Computed values

| Compound | Case | Functional | Remark | Nuclear quadrupole coupling constant C_Q of ¹⁷O [MHz] |
|---|---|---|---|---|
| amorphous indium-gallium oxide (1:5 In:Ga) | O atom (bonded to 3 Ga; 2.50 Å from the defect) at an O vacancy with two H 3.9 and 4.1 Å away (charge 0; as two H on metals; the missing O was bonded to 3 Ga; the metals nearest to the vacant site are Ga at 2.1 Å, Ga at 2.1 Å, Ga at 2.8 Å, Ga at 2.9 Å and Ga at 2.9 Å) | LAK on r2SCAN geometries | such values missed their lab check; a learned potential made the glass; includes a lasting rearrangement of the glass | 5.19 |